r2SCAN+rVV10 run on Ca2Pd2Ag intermetallic (Immm, orthorhombic) (remark: doubtful: it includes the strain energy of another functional's geometry) finished: formation energy = -0.59 eV per atom
DFT-HSE06 run on cesium rubidium selenide (CsRbSe) (F-43m, cubic) finished: formation energy = -1.16 eV per atom
DFT-r2SCAN run on sodium antimony disulfide (NaSbS2) (C2/c, monoclinic) finished: formation energy = -0.82 eV per atom
PET-OMat-S (machine-learned potential) run on Cu3Al3SeS5 (P31m) finished: formation energy = -0.66 eV per atom